Computed values

[r²SCAN+rVV10] amorphous SiO2 with 4.1 Si-CH3 per nm², band of the antisymmetric Si-C stretch of CH3 bonded to Si (mixed with the rock of CH3 bonded to Si; motion of the slab's own bonds; one mode per cell), 1.5 nm² cell (remark: not checked against measurements; one small patch, and a learned potential made the glass): infrared intensity (per cell, field normal to the surface) = 10 km/mol
[r²SCAN+rVV10//rev-vdW-DF2] reaction Ru(Me-amd)2(CO)2* → Ru(Me-amd)2(CO)* + CO* on Ru(10-15) precovered with 5.9 Al per nm², 1.69 nm² cell, Me-amd: N,N'-dimethylacetamidinate (remark: the same calculation in rev-vdW-DF2 missed its lab check on clean surfaces' barriers; only an estimate, as no saddle converged; further bonds break past the saddle): activation barrier from the adsorbed reactant = 0.42 eV, energy of the transition state relative to the gas-phase reactant = -4.29 eV
[LDA on r²SCAN+rVV10 geometries] isolated slab with 6 metal-atom layers built from bulk P21/c HfO2 in the (-111) orientation, bare, doped with 2 Y for Hf and 1 O vacancy per 44 Å² cell, dopants in the middle layers (remark: not checked against measurements): solution energy (taking up bixbyite Y2O3 and giving off monoclinic HfO2) = 0.730 eV per Y, magnitude of the change on doping in the vacuum-level step = 0.47 eV
[HSE06 on r²SCAN geometries] amorphous In-Ga-Zn-O (In:Ga:Zn = 1:3:6), O atom (bonded to 1 In, 2 Ga and 1 Zn; to 1 In, 1 Ga and 2 Zn without the defect; 3.72 Å from the defect) at an O vacancy (charge +2; the missing O was bonded to 2 Ga and 1 Zn; nearest metals Ga at 2.0 Å, Zn at 2.5 Å, Zn at 3.1 Å, Ga at 3.2 Å and Zn at 3.4 Å) (remark: such values missed their lab check; a learned potential made the glass; includes a lasting rearrangement of the glass): quadrupole coupling C_Q of ¹⁷O = 2.58 MHz
[HSE06 on r²SCAN geometries] amorphous In-Ga-Zn-O (In:Ga:Zn = 1:1:4), O atom (bonded to 1 In, 1 Ga and 1 Zn; 2.69 Å from the defect) at an O vacancy holding two H (charge +2; as one H on metal and a hydroxyl; the missing O was bonded to 2 In and 2 Zn; nearest metals In at 1.9 Å, Zn at 2.1 Å, Zn at 2.2 Å, Ga at 3.1 Å and In at 3.2 Å) (remark: such values missed their lab check; a learned potential made the glass): quadrupole coupling C_Q of ¹⁷O = -3.05 MHz
[transition-state theory on RPBE with r²SCAN+rVV10's prefactor] single Ge atom adsorbed on Mo(211) (remark: the same calculation in r2SCAN+rVV10 missed its lab check on barriers; the prefactor is assumed, and may be tenfold off): rate per path of exchange with a surface atom (25 °C) = 4.4e-15 s⁻¹, rate per path of exchange with a surface atom (100 °C) = 1.1e-09 s⁻¹, rate per path of exchange with a surface atom (250 °C) = 0.0014 s⁻¹, rate per path of exchange with a surface atom (400 °C) = 3.6 s⁻¹
[HSE06+D3(BJ)] V_O near the interface of amorphous Al2O3 deposited on monolayer MoS2, 1.5 Å into the amorphous Al2O3 from interface 1, at a site bonded to 3 Al (remark: one site in one model; includes a wider rearrangement of the stack; not converged with the cell's size; a charge may be bound only by the small cell; a lower structure may be missing; this method missed its lab check): effective correlation energy U (charge +1) = -1.25 eV
[PBEsol] bare Rh(111), band of the Ti-Cl stretch of Cl bonded to Ti (one mode per cell) at the reacting site after the step TiCl4 → TiCl3* + Cl*, 1.0 nm² cell (remark: not checked against measurements; the product may have lower forms): infrared intensity (per cell, field normal to the surface) = 33 km/mol
[r²SCAN+rVV10] Pca2₁ ZrO2 with Mg on 6.25% and Mo on 6.25% of the cation sites, stress-free, one quasi-random Zr28Mg2Mo2O64 cell, lowest unconstrained path found for polarization reversal in 32 formula units (remark: the saddle is unconfirmed): volume per cation site (at the transition state) = 34.15 Å³, calculated band gap (at the transition state) = 2.41 eV
[LAK on r²SCAN geometries] amorphous In-Ga-Zn-O (In:Ga:Zn = 10:1:1), O atom (bonded to 3 In and 1 Ga at 1.87 to 2.34 Å), defect-free, quenched sample 7 (remark: such values missed their lab check; a learned potential made the glass): quadrupole coupling C_Q of ¹⁷O = -2.55 MHz
[r²SCAN-D4/SMD//B3LYP-D4] Si-O cleavage by aqueous HF/HCl in a Si(OH)F2-OSi(OH)3 cluster representing SiO2, 3 further explicit waters, etchant at 1 mol/L, its parts already together, associative path (remark: this method missed its lab check): Gibbs energy of the product complex relative to the separated reactants (25 °C) = 12.4 kJ/mol
[RPBE//rev-vdW-DF2] elementary step MoOCl4* → MoOCl3* + Cl* on the Si termination of Mo3Si(110) at 14.8 nm⁻² O precoverage, 1.35 nm² cell (remark: the surface itself rearranges; an adsorbed state may be short-lived; only a state on top of the layer, and a chemisorbed one may have been missed; it may split as it lands; the layer has a lower arrangement that the search missed; the layer rearranges into a higher form than its reference, and a lower one may exist; the reactant is unbound in this method, so this means little): activation barrier from the adsorbed reactant = 1.63 eV
[HSE06 on r²SCAN geometries] amorphous In-Ga-Zn-O (In:Ga:Zn = 3:1:1), In atom (bonded to 5 O; 3.84 Å from the defect) at an O vacancy (charge +2; the missing O was bonded to 3 In; nearest metals In at 2.2 Å, In at 2.5 Å, In at 3.1 Å, Ga at 3.5 Å and In at 3.5 Å) (remark: such values missed their lab check, which had only other elements; a learned potential made the glass): quadrupole coupling C_Q of ¹¹⁵In = -266 MHz
[r²SCAN+rVV10] hydroxylated HfO2(-111) of the monoclinic phase, with 2.3 terminal and 2.3 bridging OH groups per nm², reaction O-H* + SiH(NMe2)3 → O-SiH(NMe2)2* + HNMe2 (first ligand exchange), 1.31 nm² cell (remark: not checked against measurements): adsorption energy before reaction (negative if bound) = -1.31 eV, reaction energy (from the separated reactants to the separated products, at the best site found) = -1.76 eV
[ωB97M-V/C-PCM//B3LYP-D4] aqueous-phase Ge–Ge cleavage reaction of Ge(GeH3)(OH)2-GeH3 (a cluster model for Ge) with F⁻, 6 further explicit waters, etchant at 1 mol/L, an alternative to the lowest path found, direct path with no adduct (remark: this method missed its lab check; ωB97M-V's barriers for Ge and SiGe are far above those from measured etch rates): Gibbs energy barrier at 25 °C (largest rise from the reactants or any minimum reached first) = 98.1 kJ/mol
[HSE06 on r²SCAN geometries] amorphous Ga-Zn-O with Ga:Zn = 1:1, Ga atom (with a share of the trapped electrons; neighbours O at 1.86, 1.92 and 1.96 Å; nearest metal Zn at 2.44 Å; 3.38 Å from the defect) at interstitial H (charge -1; as a hydroxyl; nearest metals Zn at 2.2 Å, Zn at 2.3 Å, Ga at 2.4 Å, Ga at 2.5 Å and Zn at 2.6 Å) (remark: such values missed their lab check; a learned potential made the glass; metals trap two of the electrons; includes a lasting rearrangement of the glass): quadrupole coupling C_Q of ⁷¹Ga = -27.8 MHz, field-gradient asymmetry η = 0.20
[RPBE//r²SCAN+rVV10] bare Si(100)-p(2×2) with asymmetric dimers, reaction SiH2Cl2 → SiH2Cl* + Cl* (dissociative adsorption), 1.18 nm² cell (remark: not checked against measurements): adsorption energy before reaction (negative if bound) = 0.10 eV, reaction energy (from the separated reactants to the product) = -1.55 eV, reaction energy (from the separated reactants to the product, at the best site found) = -1.55 eV
[ωB97M-V//r²SCAN+rVV10] N-adatom 2×2 surface of GaN(0001), covered with H, reaction Zn(C2H5)2(g) + H* → ZnC2H5* + C2H6(g) (exchange with a surface group; the molecule's C atom bonds to the surface group's H atom, and the rest of the molecule stays on the surface) at a surface N adatom, 1.05 nm² cell (remark: not checked against measurements): adsorption energy before reaction (negative if bound) = -0.74 eV, reaction energy (from the separated reactants to the separated products) = -0.89 eV, reaction energy (from the separated reactants to the adsorbed products, before desorption) = -1.24 eV, desorption energy of the gaseous product = 0.35 eV
[PBEsol in Quantum ESPRESSO on r²SCAN+rVV10 geometries] freestanding (010)-oriented Hf0.5Zr0.5O2 thin film 7 cation layers thick, cut from the ferroelectric orthorhombic Pca2_1 phase, polar axis c, Hf and Zr in alternate planes, bare (remark: not checked against measurements): surface energy (mean of both faces) = 1.88 J/m2
[ωB97X-D3(BJ)] gas-phase MoH(O)2Cl···AlH3 adduct formed prior to ligand exchange to MoH2(O)2 and AlH2Cl, singlet: Al-Cl distance (bond that the reaction forms) = 3.89 Å, Al-Cl Mayer bond order (bond that the reaction forms) = 0.00
[r2SCAN] a-In2O3, O atom (bonded to 4 In; 3.02 Å from the defect) at an O vacancy (charge 0; the missing O was bonded to 4 In; nearest metals In at 2.0 Å, In at 2.2 Å, In at 2.5 Å, In at 2.5 Å and In at 3.4 Å) (remark: not checked against measurements; a learned potential made the glass; it may ionize in a larger cell; with the core hole its sign may differ): initial-state O 1s binding-energy shift (relative to its element's mean in the defect-free film) = 0.37 eV, initial-state O 1s binding-energy shift (relative to the same atom without the defect) = 0.11 eV
[HSE06] theta-aluminium oxide, Mo_i diffusion, path: the lowest for long-range travel along one line, charge +2 (remark: a rival form or path lies close; the supercell may bias an open shell's anisotropy; not checked against measurements): slope of the migration barrier with tensile biaxial strain in the (001) plane = -429 meV/%, slope of the migration barrier with tensile strain under uniaxial stress along [100] = -145 meV/%
[r2SCAN] amorphous In-Zn-O with In:Zn = 5:1, In atom (bonded to 6 O; 3.55 Å from the defect) at an O vacancy holding one H (charge +1; as H on metal; the missing O was bonded to 3 In; nearest metals In at 2.0 Å, In at 2.0 Å, In at 2.2 Å, Zn at 3.3 Å and In at 3.6 Å) (remark: such values missed their lab check, which had only other elements; a learned potential made the glass): quadrupole coupling C_Q of ¹¹⁵In = -282 MHz, field-gradient asymmetry η = 0.83
[harmonic transition-state theory on rev-vdW-DF2] surface step CCCH2CH2CHO* + O* → CCCH2CH2CO* + OH* on the (100) face of iridium (remark: this method missed its lab check on barriers): log10 of the forward rate constant in s⁻¹ (200 °C, per site at unit coverages) = 8.3, log10 of the forward rate constant in s⁻¹ (300 °C, per site at unit coverages) = 9.1, log10 of the forward rate constant in s⁻¹ (400 °C, per site at unit coverages) = 9.7, log10 of the backward rate constant in s⁻¹ (300 °C, per site at unit coverages) = 2.6
[HISS] interstitial H near the interface of orthorhombic Hf0.5Zr0.5O2(100) on amorphous Al2O3, 5.4 Å into the amorphous Al2O3 from interface 2, bonded to 1 O at charge +1, bonded to 2 Al at charge -1 (remark: one site in one model; a metastable level in HSE06; its depth differs with its charge; the same calculation in HSE06 missed its lab check): transition level above valence band of orthorhombic Hf0.5Zr0.5O2 (0/-1) = 2.85 eV
[r²SCAN+rVV10] AbBcA BaCcB → AbBcA CbAaC slide of an α-In2Se3-type In2S3 bilayer, upper layer fourfold side up, lower fourfold side down, at +4% biaxial strain, sites lettered from the bottom, anions in capitals (remark: not checked against measurements; a change to the β form may be easier than sliding): sliding barrier = 30.05 meV per unit cell, sliding barrier per area = 2.145 meV/Å²
[PBEsol on HSE06 geometries] β-carborundum, V_Si–B_Si complex, 3C polytype, charge -1, spin 1, about Cs symmetry, nucleus: Si with 4 C at 1.84 to 1.90 Å, 1.84 Å from the atom with the most spin (remark: the ground state is unsure; may be spin-contaminated; the isotropic part lacks core polarization): isotropic ²⁹Si hyperfine coupling a = 10.6 MHz, axial ²⁹Si hyperfine coupling b (A∥ = a + 2b) = 0.02 MHz
[r²SCAN+rVV10 on r²SCAN geometries] an extra Co atom in amorphous Si4O5N2, charge +1, mean over cells (remark: not checked against measurements; a learned potential made the glass): barrier to migrate 10 Å from its lowest site = 1.69 eV
[DD-r²SCAN] C (space group Fd-3m), Na on C's site, net spin 3 μB at charge 0 and 2 μB at charge -1 (remark: the spin is unsure; such values missed their lab check): emission width at 0 K (electron capture at charge 0) = 0.21 eV, emission width at 0 K (hole capture at charge -1) = 0.11 eV
[r2SCAN] amorphous In-Ga-Zn-O (In:Ga:Zn = 1:2:1), O atom (bonded to 1 In and 3 Zn; 3.61 Å from the defect) at an O vacancy holding two H (charge 0; as two H on metals; the missing O was bonded to 2 Ga and 1 Zn; nearest metals Ga at 1.7 Å, Zn at 2.6 Å, Ga at 2.6 Å, Ga at 3.1 Å and Ga at 3.1 Å) (remark: such values missed their lab check; a learned potential made the glass; includes a lasting rearrangement of the glass): quadrupole coupling C_Q of ¹⁷O = -2.21 MHz, field-gradient asymmetry η = 0.57
[r²SCAN+rVV10] clean Ta(110), reaction Et* → CH2=CH2* + H* (ligand's decomposition on a metal; following C2H6 → Et* + H), 1.23 nm² cell: Bader charge of the reacting H atom at the transition state = -0.25 e
[r²SCAN+rVV10 on rev-vdW-DF2 geometries] clean (001) surface of monoclinic ZrO2, ordered monolayer of the amine C10H6F17N (R-NH2 → RNH2*, R = 1H,1H,2H,2H-perfluorodecyl), 3.73 molecules per nm², 1 per cell (remark: not checked against measurements; the surface may rebuild to a lower form): reaction energy per molecule (from the uncoated surface and the gas, negative if favourable) = -2.30 eV